Calculated properties

1. V2CrGaO6 in R3: BLYP highest spin moment of any atom 2.376 Bohr magnetons
2. (1 1 1)-oriented Rb2ReCl6 surface in Fm-3m, no. 225, 5.7 Å film: HSE06 hybrid DFT (remark: not the ground state) highest spin moment of any atom 2.127 Bohr magnetons
3. (1 0 0)-oriented PuMn2Si2 surface in I4/mmm, no. 139, 3.8 Å film: DFT-LDA (remark: doubtful: the result may have an error that comes from the set-up or the analysis) highest spin moment of any atom 1.778 Bohr magnetons
4. Bi2Si3O9 in P63/m, Re substituting for Si, 1 in 6: GGA-PBEsol (remark: doubtful: two programs disagree under PBEsol) highest spin moment of any atom 0.436 Bohr magnetons
5. CoO in P63mc, no. 186: BEEF-vdW (remark: not the ground state) highest spin moment of any atom 1.165 Bohr magnetons; vs experiment: CoO (rock salt, Fm-3m): ordered moment 3.8 μB (for Co)
6. RbCrCl3 in C2/c, no. 15: HSEsol (remark: not the ground state) highest spin moment of any atom 3.598 Bohr magnetons
7. HoVO4 in I41/amd: TASK highest spin moment of any atom 3.886 Bohr magnetons
8. IrO2 in P42/mnm, no. 136, Re on the Ir site (Re_Ir), 1 in 8: HSEsol highest spin moment of any atom 0.651 Bohr magnetons
9. FeWO4Cl in P4/nmm, sheet, 1 layer: TASK (remark: not the ground state) highest spin moment of any atom 4.188 Bohr magnetons
10. TlCrO2Cl2 in Pmm2, no. 25, two-dimensional structure, 2 layers: LDA+U highest spin moment of any atom 2.958 Bohr magnetons
11. Mg3BN3 in P63/mmc, Mo substituting for Mg (4-fold site), 1 in 24: r2SCAN+rVV10 (remark: doubtful: differences from other cells or methods may come from unequal k-meshes, smearings or other settings) highest spin moment of any atom 0.924 Bohr magnetons
12. BaMnS2O8 in P321, no. 150: PBEsol+U highest spin moment of any atom 4.649 Bohr magnetons
13. Rb2NiF4 in I4/mmm: GGA-PBEsol highest spin moment of any atom 1.564 Bohr magnetons
14. CdVO3 in Pnma: BEEF-vdW highest spin moment of any atom 0.967 Bohr magnetons
15. AgCd2GaS4 in Pmn21, no. 31, Bi on the S site (Bi_S) (site 3 of 3), 1 in 16: N12 (remark: doubtful: differences from other cells or methods may come from unequal k-meshes, smearings or other settings) highest spin moment of any atom 0.273 Bohr magnetons
16. palmierite-type Ba3Nb2O8 in R-3m, no. 166, Zr on the Ba site (Zr_Ba) (4-fold site), 1 in 6: EV93 highest spin moment of any atom 0.824 Bohr magnetons